DFT results

the Σ11 (7 7 10)/(1 1 14)[1-10] asymmetric tilt grain boundary in bcc Ta was studied in r2SCAN meta-GGA (remark: not checked against measurements), where its work of cleaving the perfect crystal on the boundary's planes equals 5.75 J/m².
Within r2SCAN meta-GGA, the (31-41) twin boundary in zirconium with the hexagonal close-packed structure (remark: not checked against measurements) is found to have a work of cleaving the perfect crystal on the boundary's planes of 3.60 J/m².
Within r2SCAN meta-GGA, the (41-54) TB in WC-type TaN (remark: not checked against measurements) is found to have a work of cleaving the perfect crystal on the boundary's planes of 6.80 J/m².